bare NiSi(010), in the setting Pnma, whose b is the shortest axis versus methylated amorphous SiO2 (a model of SiOCH), with 2.8 Si-CH3 and 1.4 OH per nm², initial uptake of bis(ethylcyclopentadienyl)ruthenium with no inhibitor, precursor at 10 Pa
functional: transition-state theory on rev-vdW-DF2//r²SCAN+rVV10 (no better than guessing on published processes)
remark: this method missed its lab check on sticking probabilities; first steps on ideal surfaces, not a film's selectivity; one patch of a glass that a learned potential made; the limits are for a further step that takes 1 s or no time; the slab has a lower form; the slab may have a lower form; this approach missed its lab check on selectivity; uptake on NiSi(010) may be too high; uptake on SiOCH may be too high
log₁₀ of uptake rate on NiSi(010) over SiOCH (lower limit, 150 °C): 19.1
upper estimate of the log10 relative uptake rate, NiSi (010) versus SiOCH, at 150 °C: 22.0